Calculated properties

Ca3TeO6 (P21/c), (100) surface by r2SCAN (remark: perhaps lowered by a distortion) -> surface energy 1.34 J/m²
Ba7Sr8VO16 (R-3m) by r2SCAN0 -> density 5.61 g/cm³, energy above competing phases 70 meV/atom
(100) Fe7Ga surface (I4/mmm), slab: large by RPBE -> adsorption energy of H by RPBE -0.63 eV, adsorption energy of CH3 by RPBE 0.51 eV, adsorption energy of H less that of CH3 by RPBE -1.15 eV
Nb3Al2C (P4132), interstitial oxygen atom by r2SCAN -> binding energy of one added O atom 2.05 eV, volume that one added O atom takes up 8.5 Å³, change of the cell's net moment with one O atom added 0.00 μB
(131) SrCa5O6 surface (C2/m) by LDA -> surface energy 0.80 J/m²
GeAs4Te7 (P-3m1) by r2SCAN+D4 -> volume 28.0 Å³ per atom
(111) cubic Laves phase GdIr2 surface, slab: large by RPBE -> adsorption energy of CO by RPBE -2.85 eV
chalcopyrite AgInS2 (I-42d) by QSGW -> calculated band gap 2.05 eV; vs experiment: band gap = 1.9 eV (chalcopyrite, 298 K, low-temperature form)
Ba3Ta5O15 (P4/mbm) by r2SCAN -> formation energy -3.27 eV per atom
Tl3UF7 (Cm) by r2SCAN+rVV10 -> formation energy -2.88 eV per atom
FePdSb6 (Pn-3), neutral iron vacancy, μ_Fe at the Fe-rich limit by r2SCAN -> formation energy 1.64 eV
Mg3Al2Se6 (R-3m) by HSE06 -> calculated band gap 2.18 eV
smirnite (Bi2O2(TeO3)), substitutional fluorine on the oxygen site by the study of a defect in HSE06 (with r2SCAN+rVV10's lattice and size correction) -> defect's donor level by HSE06, below the conduction-band bottom 0.94 eV, defect's acceptor level by HSE06, above the valence-band top 2.35 eV, defect's deepest level by HSE06, from the nearer band edge 0.94 eV
Sc4Ni3Ru (Im-3m) by r2SCAN -> formation energy -0.52 eV per atom
nickel tungsten oxide (NiWO4) (P2/c) by r2SCAN+rVV10 -> density 8.09 g/cm³, energy above competing phases -74 meV/atom
Y2Mn2O7 (Fd-3m), interstitial He by r2SCAN -> binding energy of one added He atom -1.46 eV, volume that one added He atom takes up 2.8 Å³, change of the cell's net moment with one He atom added 0.00 μB
Mn2NbS6 (R-3) by r2SCAN+rVV10 -> bulk modulus 40 GPa
KCu2AsS3 (P-1) by DD-RSH-CAM with spin-orbit coupling -> calculated excess of the least direct gap over the band gap by DD-RSH-CAM 0.03 eV
La3Si2 (P4/mbm) by r2SCAN -> elongation of the equilibrium shape 1.07, flatness of the equilibrium shape 1, share of the equilibrium shape on its main form of face 45 %, mean surface energy of the equilibrium shape 0.94 J/m², formation energy of a 5 nm particle -0.499 eV per atom, sphericity of the equilibrium shape 0.97
Te7O6F30 (R-3), substitutional antimony on the tellurium site by r2SCAN+rVV10, against HSE06's band edges -> defect's deepest level, from the nearer band edge 2.26 eV, defect's acceptor level, above the valence-band top 2.51 eV, defect's classical barrier to capture 0.09 eV, peak energy of the acceptor's emission 0.75 eV
Mg7SnMo16O32 (I-42m) by r2SCAN+U -> formation energy -2.18 eV per atom
BaNi2Sb2 (C2/m) by r2SCAN+rVV10 -> density 7.30 g/cm³, energy above competing phases -4 meV/atom, cohesive energy 4.14 eV/atom, states at Fermi level 0.63 per eV per atom
(11-20) CdAlSbS surface (R3m) by r2SCAN -> ionization energy 5.27 eV
Ba2Zr2O5 (P4/mmm) by r2SCAN -> formation energy -3.24 eV per atom
MnRu3 (P63/mmc) by r2SCAN -> magnetic moment 0.29 μB per atom
Sr2MgBi2 (Cmc21) by r2SCAN+rVV10 -> magnetic moment 0.00 μB per atom
Y2BeC2 (I4/mmm), (110) surface by r2SCAN+rVV10 -> work function 3.53 eV
Mg2Cd3In6 (P-1), interstitial carbon atom by r2SCAN -> volume that one added C atom takes up 0.4 Å³, change of the cell's net moment with one C atom added 0.00 μB
UAlGe2 (P4/mmm) by r2SCAN -> calculated band gap 0.00 eV
rock-salt lanthanum monosulphide by r2SCAN -> shear modulus 42 GPa, Young's modulus 107 GPa
ScAuGe (P63mc), (10-12) surface by PBEsol -> surface energy 1.33 J/m²
BaS3 (P-421m) by r2SCAN+rVV10 -> shear modulus 26 GPa, Young's modulus 65 GPa